Calculations on Ti substituting for V (8-fold site) in V3Ag2 (I4/mmm) (1 in 15) with HISS yield a density of states within about 0.4 eV of the Fermi level of 0.557 states/eV per atom.

Calculations on Re substituting for Sn in 2H-SnS2 (P-3m1) (1 in 9) with optB86b-vdW (remark: doubtful: the moment doesn't fit the electron count, so bands are partly filled on this k-mesh) yield a net spin moment of the cell of 2.395 μB and a largest spin moment on one atom of 1.444 μB.

With DFT-PBEsol, we obtain for a (100) film of Ca2AgIn (about 10 Å thick ({110} on the underlying cubic axes)) (remark: doubtful) a density of states within about 0.2 eV of the Fermi level of 0.706 states/eV per atom.

Calculations on substitutional cobalt on the rhodium site (CoRh) in RhPd6Ni (P4/mmm) (1 out of 4) with optPBE-vdW yield a density of states within about 0.4 eV of the Fermi level of 1.593 states/eV per atom, a spin polarisation near the Fermi level of -26.93 %, a net spin moment of the cell of 14.09 μB and a largest spin moment on one atom of 2.069 μB.

With AK13, we obtain for Nb2VO6 (C2/m) (remark: doubtful) an electron effective mass of 1.29 m_e.

With DFT-HSE06, we obtain for AlTa2W5 (Pm) a formation energy of 0.0 eV/atom.

With HISS+SOC, we obtain for the (110) surface of ScPdAuZn (F-43m) (film thickness 11.3 Å) a computed band gap of 0.0 eV.

With DFT (LDA), we obtain for the (110) surface of InNiGe (F-43m) (6.3 Å film) (remark: doubtful: it includes the strain energy of another functional's geometry) a surface energy of 1.2 J/m2.